| Formula | Symmetry | Case | Functional | Remark | Result |
|---|---|---|---|---|---|
| Ge2Hf2Ti | P4/mbm | neutral interstitial carbon atom (C_i), 30-atom host supercell, chemical potentials taken from the elemental phases | DFT-PBEsol | - | formation energy -1.48 eV |
| AgC2Nb4Sn | P-6m2 | (11-20) slab, 6.3 Å thick | HISS | doubtful: it includes the strain energy of another functional's geometry | specific surface energy 2.26 J/m² |
| H4KMgRb | I4mm | (1 0 0) slab, 4.1 Å thick | DFT-r2SCAN | - | specific surface energy 0.33 J/m² |
| GaMgZn | C2/m | (0 1 0) slab, 8.5 Å thick | DFT-PBEsol | - | specific surface energy 0.92 J/m² |
| O4Rb2Te | I4/mmm | substitutional fluorine impurity at the oxygen site (F_O) (next to 2 Te), 1/20 substitution | DFT-PBEsol | - | substitution energy -1.11 eV |
| AlAsIn2Sb2 | I-4m2 | (1 0 0) slab, 8.8 Å thick | DFT-r2SCAN | - | specific surface energy 0.53 J/m² |
| Cl2MnO2Sn2 | C2/m | 2D form, 1 monolayer | rVV10 | not the ground state | conduction band minimum below the vacuum level 3.77 eV |
| Co3NiSi4Ti2 | C222 | - | r²SCAN+rVV10 | - | volume 12.5 Å3/atom |
| AuFrSe | Cmcm | (1 0 0) slab, 3.6 Å thick | DFT-r2SCAN | - | specific surface energy 0.19 J/m² |
| BaHf2O5 | C2/m | substitutional phosphorus impurity at the oxygen site (P_O) (site 5 of 8), 1/30 substitution | DFT-PBEsol | - | substitution energy 6.54 eV |
| Nb4SnC2S | P-6m2 | - | PET-OMat-S (machine-learned potential) | - | incompressibility 165 GPa |
| BiLaO2Se | P21/m | (1 1 0) slab, 10.3 Å thick | HSE12s | - | E_vac − E_VBM 5.57 eV |